First-principles data

At the r2SCAN+rVV10 level, a top Zn atom (originally bonded to 4 F and 1 O) carrying 1 tfac (the surface has 1 F fewer; tfac = trifluoroacetylacetonate) on (101̄0) surface of fluorinated wurtzite-type ZnO, 11.9 F atoms/nm² (surface area of 1.34 nm² per cell) (remark: the surface is metastable, as it has a lower form) shows a Zn Bader charge of 1.42 e, a Σq_Bader over the ligands of -0.64 e, an outward displacement of the Zn atom of -0.29 Å, a smallest bond length linking the zinc atom to the surface of 1.92 Å and a number of remaining Zn–surface bonds of 3.

At the r2SCAN+rVV10 level, a top Zn atom (originally bonded to 5 F) carrying 2 I (the surface has 2 F fewer) on ZnF2(110) (1.65 nm² cell) (remark: a state may be metastable) shows a Zn Bader charge of 1.34 e, a Σq_Bader over the ligands of -0.76 e, an outward displacement of the Zn atom of 0.15 Å, a smallest bond length linking the zinc atom to the surface of 1.99 Å and a number of remaining Zn–surface bonds of 4.